First-principles data

CuAu-I Ga0.5Al0.5As, Ir substitutional on Al, an ordered alloy by DD-RSH-CAM -> dNN(Ir–As) at q = -1 2.42 Å, Ir off-site displacement, q = -1 0.01 Å, dNN(Ir–As) at q = -2 2.40 Å, Ir off-site displacement, q = -2 0.19 Å
zincblende GaAs, Ir substitutional on Ga by HSE06 -> dNN(Ir–As) at q = +2 2.37 Å, Ir off-site displacement, q = +2 0.08 Å, dNN(Ir–As) at q = +1 2.38 Å, Ir off-site displacement, q = +1 0.04 Å, dNN(Ir–As) at q = 0 2.36 Å, Ir off-site displacement, q = 0 0.21 Å
zincblende InAs (space group F-43m), Ir substitutional on In by r2SCAN+rVV10 -> dNN(Ir–As) at q = +2 2.39 Å, Ir off-site displacement, q = +2 0.06 Å, dNN(Ir–As) at q = +1 2.39 Å, Ir off-site displacement, q = +1 0.02 Å